Calculated properties

We ran r²SCAN+rVV10 on potassium strontium bromide (K4SrBr6) (R-3c, no. 167) and found that its ΔE(VB1–VB2) is 0.00 eV.
When C18H20Ag2N8 (P-1, no. 2) is calculated with r²SCAN+rVV10, the ΔE(VB1–VB2) is 0.62 eV.
We ran DFT (r2SCAN) on Dy2(SO3)2(SO4)·2H2O (C2/c, no. 15) and found that its ΔE(VB1–VB2) is 0.00 eV.
When Mg2Se3O8 (P-1, no. 2) is calculated with DFT (r2SCAN), the ΔE(VB1–VB2) is 0.02 eV.
When zirconium tin selenide (ZrSn2Se4) (Pbam, no. 55) is calculated with r²SCAN+rVV10, the ΔE(VB1–VB2) is 0.10 eV.
When ordered RaTe0.75Se0.25 (Cmmm, no. 65) is calculated with r²SCAN+rVV10, the ΔE(VB1–VB2) is 0.00 eV.
We ran DFT (r2SCAN) on Sc2(SeO4)3 (P21/c) and found that its ΔE(VB1–VB2) is 0.00 eV.
We ran DFT (r2SCAN) on strontium gallium phosphide (Sr3Ga2P4) (C2/c, no. 15) and found that its ΔE(VB1–VB2) is 0.31 eV.
When sodium strontium gallium phosphide (Na3Sr3GaP4) (P6_3mc, no. 186) is calculated with r²SCAN+rVV10, the ΔE(VB1–VB2) is 0.14 eV.
When YNbP2O12S (Cc, no. 9) is calculated with DFT (r2SCAN), the ΔE(VB1–VB2) is 0.18 eV.
When ordered CaZr0.25Ti0.75SiO5 (P-1, no. 2) is calculated with DFT (r2SCAN), the ΔE(VB1–VB2) is 0.06 eV.
When ordered In0.5Ga0.5As0.5P0.5 (R3m, no. 160) is calculated with r²SCAN+rVV10, the ΔE(VB1–VB2) is 0.00 eV.
When NaCaYCdF8 (I-4m2) is calculated with DFT (r2SCAN), the ΔE(VB1–VB2) is 0.03 eV.
When C6H14ClNO5 (P21) is calculated with r²SCAN+rVV10, the ΔE(VB1–VB2) is 0.00 eV.
We ran DFT (r2SCAN) on RbLaPtO3 (C2/m) and found that its ΔE(VB1–VB2) is 0.26 eV.
When ordered Rb0.5K1.5InCl3 (C2/m, no. 12) is calculated with r²SCAN+rVV10, the ΔE(VB1–VB2) is 0.00 eV.
When ordered Rb0.5K0.5MgH3 (P4/mmm, no. 123) is calculated with DFT (r2SCAN), the ΔE(VB1–VB2) is 0.26 eV.
When NaInSe2O6 (Pnma, no. 62) is calculated with DFT (r2SCAN), the ΔE(VB1–VB2) is 0.00 eV.
We ran DFT (r2SCAN) on KGeON (Pca2_1, no. 29) and found that its ΔE(VB1–VB2) is 0.04 eV.
We ran r²SCAN+rVV10 on C14H13NO4S (P2_1, no. 4) and found that its ΔE(VB1–VB2) is 0.00 eV.
We ran r²SCAN+rVV10 on cesium lithium mercury bromide (CsLiHgBr4) (P2_1/m, no. 11) and found that its ΔE(VB1–VB2) is 0.04 eV.
We ran r²SCAN+rVV10 on Pm2GeI2 (P-3m1, no. 164) and found that its ΔE(VB1–VB2) is 0.00 eV.
We ran DFT (r2SCAN) on ordered Ba0.5Sr0.5F2 (P4/mmm, no. 123) and found that its ΔE(VB1–VB2) is 0.08 eV.
When RbPBr3 (P-1, no. 2) is calculated with r²SCAN+rVV10, the ΔE(VB1–VB2) is 0.26 eV.